Calculated properties

Q: What does r2SCAN on r2SCAN+rVV10 geometries give for a surface Co atom (bonded to 9 Co, and to 2 N of the adsorbate; level with the adsorbate-free surface's top heavy atom) beside intact adsorbed N2O on bare Co(0001) (coverage 1.19 per nm²) (remark: at best metastable, as a reacted form is lower)?
A: The net Bader charge of the cobalt atom in the ground state is 0.21 e, the q_Bader(Co) with the core hole (hole charge included) is 0.07 e, the site-resolved Co spin moment in the electronic ground state is 1.74 μB and the on-site spin magnetic moment μs of Co (XPS final state, with core hole) is 0.45 μB.